{"compound": "monoclinic BBiCaS4", "space_group": "No. 12", "method": "HSE06+D3", "mean spacing of the layers [Å]": 8.226}
{"compound": "HfTaSn2S8", "space_group": "C2/m", "system": "In substituting for Sn, 1 in 4", "method": "HSE03", "density of states within about 0.4 eV of the Fermi level [states/eV per atom]": 0.268}
{"compound": "stannite Cu2HgSiTe4", "system": "substitutional Ru on the Si site, site fraction 1/5", "method": "HSE06", "substitution energy [eV]": 1.11}
{"compound": "tetragonal InMgSc6", "space_group": "No. 123", "method": "r²SCAN", "lattice constant a [Å]": 4.550, "lattice constant c [Å]": 9.146}
{"compound": "orthorhombic AgF5Mg2", "space_group": "No. 63", "system": "substitutional Cl on the F site (site 3 of 3), site fraction 1/30", "method": "HSE06", "lattice constant a [Å]": 3.895, "lattice constant b [Å]": 10.38, "lattice constant c [Å]": 10.28, "mean distance from the doped site to its 2 nearest neighbours [Å]": 2.443, "change in volume per atom [%]": 2.340}
{"compound": "tetragonal Cr8Rh", "space_group": "No. 139", "system": "neutral N interstitial defect, 27-atom supercell", "method": "PBEsol", "density of states within about 0.4 eV of the Fermi level [states/eV per atom]": 1.056}
{"compound": "hexagonal Pd6Sb2Si", "space_group": "No. 189", "system": "(10-10) surface, d_slab = 6.0 Å", "method": "PBEsol", "density of states within about 0.2 eV of the Fermi level [states/eV per atom]": 0.481}
{"compound": "hexagonal STeY2", "space_group": "No. 194", "system": "(11-20) surface, d_slab = 6.0 Å", "method": "r²SCAN+SOC", "work function [eV]": 2.82}
{"compound": "trigonal Co5Fe2Ni3", "space_group": "No. 156", "system": "substitutional Mn on the Fe site (next to 3 Co, 6 Fe and 3 Ni), 16.7% Mn doping", "method": "PBEsol", "remark": "doubtful", "lattice constant a [Å]": 2.455, "lattice constant c [Å]": 19.99, "mean distance from the doped site to its 12 nearest neighbours [Å]": 2.442, "change in volume per atom [%]": -0.157}
{"compound": "hexagonal YZr11", "space_group": "No. 191", "method": "r²SCAN", "density of states within about 0.4 eV of the Fermi level [states/eV per atom]": 1.163}
{"compound": "triclinic SSe9Sn3Ti2", "space_group": "No. 1", "system": "substitutional P on the Se site (site 6 of 9), site fraction 1/18", "method": "HSE06+D3(BJ)", "substitution energy [eV]": 1.93}
{"compound": "monoclinic Cd3HgMgTe5", "space_group": "No. 8", "method": "PBEsol", "mean electron effective mass [electron masses]": 0.06}
{"compound": "tetragonal Br6Cs2TiTl", "space_group": "No. 139", "system": "substitutional Se on the Br site, site fraction 1/18", "method": "MACE-MPA-0 (machine-learned potential)", "substitution energy [eV]": 0.88}
{"compound": "trigonal AlGa3Se3Te", "space_group": "No. 156", "system": "substitutional Sb on the Te site (next to 3 Al), site fraction 1/6", "method": "r²SCAN+D3(BJ)-ATM", "substitution energy [eV]": 1.66}
{"compound": "C15 TiCo2", "space_group": "Fd-3m", "system": "Rh substituting for Ti, 1 in 8", "method": "r²SCAN+SOC", "remark": "doubtful: the average over energy may be far from the value at the Fermi level itself, and can even change the other way", "density of states within about 0.4 eV of the Fermi level [states/eV per atom]": 1.328}
{"compound": "orthorhombic La2RhSn4", "space_group": "No. 38", "system": "(010) surface, d_slab = 6.9 Å", "method": "PBEsol", "remark": "doubtful: the cell's symmetry or starting geometry may have kept it from a lower structure", "work function [eV]": 3.76}
{"compound": "tetragonal FrH2Na", "space_group": "No. 129", "system": "(100) surface, d_slab = 9.0 Å", "method": "HSE06", "ionization potential [eV]": 4.20}
{"compound": "monoclinic F6FeY", "space_group": "No. 12", "system": "(100) surface, d_slab = 13.1 Å", "method": "PBEsol", "ionization potential [eV]": 7.96}
{"compound": "trigonal As2In3Sb", "space_group": "No. 164", "system": "neutral In vacancy (next to 6 As), 24-site supercell, all Δμ = 0 relative to the elemental phases", "method": "HSE06", "remark": "doubtful: it includes the strain energy of another functional's geometry", "formation energy [eV]": 1.60}
{"compound": "tetragonal C2CuRb", "space_group": "No. 131", "method": "HSE06", "calculated widest gap near the Fermi level [eV]": 3.129, "calculated gap between filled and empty levels [eV]": 3.129}
{"compound": "monoclinic Cr3Pd7", "space_group": "No. 12", "system": "(010) surface, d_slab = 7.7 Å", "method": "PBEsol", "remark": "not the ground state", "surface energy [J/m²]": 2.00}
{"compound": "V2Pt", "space_group": "I4/mmm", "system": "(001) surface, 11.8 Å film", "method": "PBEsol", "calculated band gap [eV]": 0.00}
{"compound": "triclinic AlAs2Ga3PSb", "space_group": "No. 1", "method": "PBEsol", "hole mass (harmonic mean over directions) [m_e]": 0.131, "energy of mixing from Ga4PAs2Sb and Al4PAs2Sb in the I-4 structure [meV/atom]": 3.038}
{"compound": "tetragonal Al2NiO4", "space_group": "No. 141", "system": "substitutional Rh on the Ni site, site fraction 1/4", "method": "PBEsol", "remark": "doubtful", "substitution energy [eV]": 2.46}
{"compound": "monoclinic F3KOTe", "space_group": "No. 4", "system": "substitutional Bi on the Te site, site fraction 1/4", "method": "r²SCAN", "calculated widest gap near the Fermi level [eV]": 3.038, "calculated gap between filled and empty levels [eV]": 1.784}
{"compound": "tetragonal BaFGaSb", "space_group": "No. 129", "method": "r²SCAN", "volume [Å³ per atom]": 24.9}
{"compound": "La2Cu3Ga", "space_group": "Fmmm", "system": "Pd substituting for Cu (site 2 of 2), 5.56% Pd", "method": "rev-vdW-DF2", "density of states within about 0.4 eV of the Fermi level [states/eV per atom]": 0.826}
{"compound": "monoclinic Mo2S10Sn2W", "space_group": "No. 8", "method": "r²SCAN+D3(BJ)-ATM", "mean electron effective mass [electron masses]": 1.41}
{"compound": "monoclinic Mg3O4Zn", "space_group": "No. 15", "system": "substitutional Cu on the Zn site, site fraction 1/4", "method": "r²SCAN+rVV10", "net spin moment of the cell [μB]": 1, "largest spin moment on one atom [μB]": 0.694}
{"compound": "hexagonal CdEuSn", "space_group": "No. 186", "system": "substitutional Ga on the Sn site, site fraction 1/12", "method": "PBEsol", "spin polarisation near the Fermi level [%]": 94.98, "net spin moment of the cell [μB]": 83.48, "largest spin moment on one atom [μB]": 6.847}
{"compound": "orthorhombic Ag5BaZn2", "space_group": "No. 71", "system": "(010) surface, d_slab = 11.4 Å", "method": "HSE06", "density of states within about 0.2 eV of the Fermi level [states/eV per atom]": 0.344}
{"compound": "L10 NiFe", "space_group": "P4/mmm", "system": "Ge substituting for Fe, 1 in 16", "method": "PBEsol+DMFT", "largest lasting moment of a d shell in the paramagnet [μB]": 2.261, "largest instantaneous moment of a d shell [μB]": 2.603}